NbCu2 in I4/mmm, No. 139, (100) slab, 6.8 Å slab by vdW-DF3-opt2 => DOS near EF (about ±0.2 eV) 0.816 states/eV per atom
ScRu2CoGa4 in R-3m, No. 166 by r2SCAN => DOS near EF (about ±0.2 eV) 0.318 states/eV per atom
BaAu2InSn in P4/nmm, No. 129 by WC => DOS near EF (about ±0.2 eV) 0.529 states/eV per atom
GdAl, (110) film, about 8 Å thick, with Ga for the outermost Al by PBEsol => DOS near EF (about ±0.2 eV) 1.242 states/eV per atom, near-EF spin polarization -15.81 %, maximum site-projected spin moment 6.918 Bohr magnetons
Mg2Si (dimagnesium silicide) in Pnma, No. 62, (001) slab, 8.0 Å slab by EV93 => DOS near EF (about ±0.2 eV) 0.179 states/eV per atom
Al5Si in P-62m, No. 189, (10-10) slab, 4.2 Å slab by HSE06 (remark: doubtful) => DOS near EF (about ±0.2 eV) 0.434 states/eV per atom
CrPdAs in Pnma, No. 62, (001) slab, 3.8 Å slab by r2SCAN => DOS near EF (about ±0.2 eV) 0.752 states/eV per atom, near-EF spin polarization 17.92 %, maximum site-projected spin moment 3.736 Bohr magnetons
LaPdGe2 in Cmcm, No. 63, (001) slab, 8.8 Å slab by PBEsol => DOS near EF (about ±0.2 eV) 0.515 states/eV per atom
MnAl6Si2 in P-62m, No. 189 by LDA => DOS near EF (about ±0.2 eV) 0.337 states/eV per atom
Au2Ag3 in Immm, No. 71, (010) slab, 8.2 Å slab by WC (remark: doubtful) => DOS near EF (about ±0.2 eV) 0.265 states/eV per atom
TiCrN in P4/nmm, No. 129, (100) slab, 4.4 Å slab by MS1 (remark: doubtful) => DOS near EF (about ±0.2 eV) 0.530 states/eV per atom, near-EF spin polarization 27.88 %, maximum site-projected spin moment 2.254 Bohr magnetons
Zr2AgAl2 in P4/mbm, (100) surface, 16.6 Å film by r2SCAN+SOC => DOS near EF (about ±0.2 eV) 0.504 states/eV per atom